Formula & Symmetry & Theory & Net moment [μB per atom] \\
\hline
NaLi3H4 & Pm-3m & r2SCAN & 0.00 \\
CaCoSi & P4/nmm & PBE & 0.00 \\
Hg2GeO4 & C2/c & r2SCAN & 0.00 \\
CaNi2As2 & I4/mmm & PBE & 0.00 \\
ZrSiO4 & I4_1/amd & r2SCAN & 0.00 \\
Rb4In2O3 & C2/m & optB86b-vdW & 0.00 \\
ThSiO4 & P21/c & r2SCAN+rVV10 & 0.00 \\
Cs2W2O7 & C2/c & r2SCAN & 0.00 \\
Li2ZnS2 & P3m1 & r2SCAN & 0.00 \\
Mg2Zn5Ge4TeO18 & P3 & r2SCAN & 0.00 \\
TiGa2 & I4_1/amd & r2SCAN & 0.00 \\
CeTh3 & Pm-3m & PBE & 0.00 \\
Li2SnTeO6 & Pnn2 & r2SCAN+rVV10 & 0.00 \\
BaZn2O3 & Immm & r2SCAN & 0.00 \\
HfTe2 & P63mc & r2SCAN+rVV10 & 0.00 \\
Li3BiS4 & P6_3/mmc & r2SCAN+rVV10 & 0.00 \\